DFT results

crystal  space group  case  functional  remark  result
an O vacancy in amorphous In-Ga oxide (In:Ga = 2:1)  -  180-atom sample no. 3  r2SCAN meta-GGA  a learned potential made the glass; not checked against measurements; the RPA puts such levels lower in energy  trap depth below EC of the (+2/0) level, with the energetically preferred site taken for each charge -0.49 eV
a-SiC:H with 42 at.% H (modeled as Si40C44H60)  -  reaction Si-C + H2O → Si-OH + H-C of one molecule with one Si-C bond, one Si–C bond (1.9 Å, chosen for a low saddle-point energy), Si under attack 4-fold coordinated by C, leaving C 4-fold by Si at 86°, 121° and 122° to the bond  PBE0-D3(BJ) on r2SCAN+rVV10 geometries  the glass is a bond-switching model  calculated E_LUMO − E_HOMO at Γ for the starting cell without the molecule 4.32 eV; calculated Γ-point band gap of the supercell in the pre-reaction complex 4.33 eV; calculated E_LUMO − E_HOMO at Γ for the TS cell 4.28 eV; calculated Eg(Γ) of the product cell 4.19 eV
polar orthorhombic Hf0.5Zr0.5O2(111) thin film (space group Pca2_1) with vanadium-terminated VN(111) top and bottom electrodes shorted together  -  film thickness 6 cation planes, ordered cation arrangement, misfit strain taken up by rock-salt VN, sharp interfaces, no domain walls, P measured from cubic fluorite  PBEsol with a finer k-mesh on r2SCAN+rVV10 geometries  the same calculation in r2SCAN+rVV10 missed its lab check; the electrode is strained by up to 6.9%; an electrode reconstructed; includes any change in the interface's bonding  switching-induced shift of the electron injection barrier (P away from minus toward the electrode) 0.09 eV
O vacancy in the near-interface region of crystalline monoclinic HfO2(001) on amorphous SiO2  -  0.6 Å into the amorphous SiO2 from interface 1, total charge 0, reaction: the O vacancy + H2 → 2 H on its cations  r2SCAN + harmonic transition-state theory  one path at one site in one model; a lower spin state wasn't relaxed; only H's modes are counted, with one too many at the saddle; no tunnelling; not checked against measurements  H/D KIE for the forward step at 125 °C 1.2; H/D KIE for the forward step at 400 °C 1.3; kr,H/kr,D at 125 °C 1.1; kr,H/kr,D at 400 °C 1.0
reaction Rh(acac)(cod)* → Rh(CH3C(O)CHC(CH2)O)(cod)* + H* on Rh(111) precovered with 10.2 Si per nm²  -  1.57 nm² cell, acac: acetylacetonate, cod: 1,5-cyclooctadiene  rev-vdW-DF2  this method missed its lab check on clean surfaces' barriers; a bond is so stretched that an adsorbate may be little more than its pieces; an adsorbed state may be short-lived; the barrier may be far too high, as the path may not begin at the reactant's lowest pose; only an estimate, as no saddle converged  Ea from the adsorbed reactant 1.36 eV
Ti(OtBu)4 adsorbed on α-cristobalite SiO2(101) with 4.9 single silanols per nm²  -  associative (non-dissociative) adsorption at 0.61 nm⁻²  RPBE-D3//r2SCAN+rVV10  the same calculation in r2SCAN+rVV10 missed its lab check  adsorption energy E_ads (negative = exothermic) -1.27 eV
a-InGaZnO4 at a low density of 5.53 g/cm³  -  O atom (bonded to 2 Ga and 1 Zn; 3.96 Å from the defect) at interstitial H (charge -1; as H on metal; nearest metals Zn at 1.6 Å, In at 2.0 Å, Zn at 3.2 Å, Zn at 3.3 Å and In at 3.7 Å)  HSE06 on r2SCAN geometries  such values missed their lab check; a learned potential made the glass; usually not the lowest form at this charge  ¹⁷O quadrupole coupling C_Q (eQV_zz/h) 4.37 MHz
gas-phase reaction SiF4 + H2O → SiF3(OH) + HF  -  -  transition-state theory on ωB97M(2)//PBE0-D3(BJ)  not checked against measurements; the barrier from the reactants' complex may be much higher  log10 of the pseudo-first-order rate constant in s⁻¹ at 100 Pa of co-reactant and 200 °C -8.2; log10 of the pseudo-first-order rate constant in s⁻¹ at 100 Pa of co-reactant and 300 °C -6.2; log10 of the pseudo-first-order rate constant in s⁻¹ at 100 Pa of co-reactant and 400 °C -4.8
aqueous cleavage of the Si-O bond of Si(OH)3-OH by two HF  -  3 additional explicit water molecules, 1 M preassociated etchant, alternative associative pathway, not the lowest path found  PBE0-D3(BJ)/SMD//B3LYP-D4  this method missed its lab check  ΔG‡ at 25 °C (maximum rise in G from the reactants or any prior minimum) 62.3 kJ mol⁻¹
ZrO2:Bi (Pca2₁, 12.5% cation-site substitution, 3.12% of O sites vacant for charge balance)  -  fully relaxed, single Zr28Bi4O62 SQS  r2SCAN+rVV10  -  unit-cell volume per cation site 35.10 Å³; avg. polar displacement of anions vs. ideal fluorite lattice sites 0.248 Å
4-cation-layer α-Ga2O3(01-12) slab (corundum, R-3c) in vacuum  -  indices based on a 5.0 × 5.0 × 13.4 Å unit cell, bare surfaces  one-shot HSE06 on r2SCAN+rVV10 orbitals and geometries  not checked against measurements; the k-mesh can miss a band edge  depth of the bulk conduction band minimum below the mean vacuum level of the two faces 3.40 eV
gaseous HfI(NMe2)3⁻  -  doublet, anion of: tris(dimethylamido)iodohafnium  ωB97X-D3(BJ)  the ion is at best metastable  ZPE correction 6.622 eV
gas-phase reaction NbBr → Nb + Br  -  -  ωB97M(2)//PBE0-D3(BJ)  not checked against measurements; spin-orbit coupling is treated only roughly  reaction enthalpy for bond cleavage at 298 K 379.1 kJ mol⁻¹
cyclo[CH2CH2CH2CH2CH](ads) → cyclo[CH2CH2CH2CHCH](ads) + H(ads) over Al-terminated RuAl (100)  -  -  optB88-vdW//rev-vdW-DF2  the same calculation in rev-vdW-DF2 missed its lab check  Ea from the adsorbed reactant 1.04 eV
Si2N2O  Cmc21  vacancy of N, charge +2, spin 1/2, about C1 symmetry, nucleus: O with 2 Si at 1.59 to 1.65 Å, 1.59 Å from the atom with the most spin  r2SCAN on HSE06 geometries  this charge is never the stable one; in a test radical the isotropic part was over 25% off the all-electron value  ¹⁷O hyperfine coupling (Axx + Ayy + Azz)/3 -30.8 MHz; oxygen-17 anisotropic hyperfine constant b, defined by A∥ = a + 2b -7.57 MHz
GaLi  Fd-3m, No. 227  r²SCAN geometry  r2SCAN + Boltzmann transport with a constant mean free path  this method missed its lab check; may not be converged; the bands' parts of the mean Hall coefficient nearly cancel, so unequal scattering could change even its sign  apparent carrier concentration from the magnitude of the mean Hall coefficient at 295 K 0.721 ×10²² cm⁻³; Hall mobility at 295 K divided by the mean free path in nm 1.10 cm² V⁻¹ s⁻¹